Relaxed structures from a DFT study of the aqueous cleavage of the Si-O bond of Si(CH3)2-O in the ring Si(CH3)2O(SiH2O)3 (a cluster model of a low-k organosilicate) by HF; 3 further explicit waters

They can include metastable forms and fragments. Learned potentials proposed many of the starting structures.

The reactants' complex (2 C, 1 F, 19 H, 7 O and 4 Si atoms, singlet), relaxed in B3LYP-D4 in a continuum of water:
33
pbc="F F F"
C 0.177 1.716 2.981
Si 0.82 1.269 1.306
C 2.248 2.273 0.711
O -0.416 1.428 0.189
Si -2.052 1.246 0.152
O -2.441 -0.291 0.567
Si -2.154 -1.898 0.458
O -0.53 -2.179 0.522
Si 0.783 -1.871 1.48
O 1.255 -0.325 1.291
F 2.391 -0.612 -2.113
O 0.461 -2.644 -2.2
O -1.165 -0.743 -3.369
O 0.64 1.014 -2.418
H 0.97 1.602 3.738
H -0.173 2.761 3.003
H -0.664 1.063 3.269
H 1.979 3.341 0.67
H 3.106 2.16 1.393
H 2.561 1.954 -0.295
H -2.687 2.145 1.133
H -2.487 1.519 -1.23
H -2.627 -2.413 -0.84
H -2.814 -2.55 1.605
H 0.404 -2.118 2.888
H 1.869 -2.755 1.023
H -0.091 0.46 -2.811
H 0.133 -2.657 -1.283
H 1.239 -2.05 -2.166
H -0.684 -1.511 -2.973
H -2.024 -0.719 -2.92
H 1.664 0.111 -2.228
H 0.305 1.272 -1.533

The products' complex (2 C, 1 F, 19 H, 7 O and 4 Si atoms, singlet), relaxed in B3LYP-D4 in a continuum of water:
33
pbc="F F F"
C 3.207 0.236 0.461
Si 2.207 1.511 -0.418
C 2.042 1.311 -2.241
O 0.698 1.639 0.251
Si -0.069 1.62 1.709
O -0.495 0.087 2.085
Si -0.068 -1.493 2.156
O 0.415 -2.014 0.685
Si 0.054 -2.451 -0.856
O -1.294 -1.683 -1.393
F 2.913 2.958 -0.137
O -1.475 1.091 -1.613
O -3.694 0.986 0.006
O -3.512 -1.732 0.051
H 4.242 0.228 0.081
H 2.774 -0.763 0.303
H 3.237 0.433 1.545
H 1.46 2.138 -2.678
H 3.036 1.291 -2.715
H 1.53 0.364 -2.475
H -1.301 2.418 1.584
H 0.844 2.146 2.746
H -1.26 -2.245 2.596
H 1.069 -1.656 3.083
H -0.133 -3.919 -0.874
H 1.162 -2.028 -1.733
H -0.711 1.421 -1.107
H -2.887 1.128 -0.551
H -1.348 0.115 -1.622
H -3.635 -0.752 0.148
H -3.514 1.453 0.836
H -3.352 -2.063 0.948
H -2.142 -1.776 -0.861

An intermediate (2 C, 1 F, 19 H, 7 O and 4 Si atoms, singlet), relaxed in B3LYP-D4 in a continuum of water:
33
pbc="F F F"
C 1.148 1.325 -1.354
Si 1.457 -0.311 -0.48
C 2.874 -1.465 -0.888
O 0.249 -1.204 -1.472
Si -1.211 -0.984 -2.102
O -2.339 -0.645 -0.906
Si -2.932 -1.542 0.346
O -1.688 -2.17 1.204
Si -0.076 -2.081 1.51
O 0.544 -0.667 0.953
F 2.602 0.586 0.689
O -0.504 1.528 1.908
O 1.691 2.79 1.771
O -2.228 2.037 0.078
H 0.193 1.758 -1.014
H 1.936 2.068 -1.169
H 1.06 1.168 -2.44
H 3.724 -0.886 -1.285
H 3.233 -1.963 0.028
H 2.602 -2.237 -1.622
H -1.653 -2.231 -2.772
H -1.293 0.165 -3.031
H -3.724 -0.633 1.195
H -3.74 -2.663 -0.176
H 0.601 -3.229 0.877
H 0.081 -2.103 2.978
H 2.147 2.019 1.335
H -1.203 1.794 1.203
H -0.12 0.645 1.593
H 1.721 3.512 1.124
H 0.305 2.173 1.868
H -3.105 2.277 0.417
H -2.349 1.169 -0.364
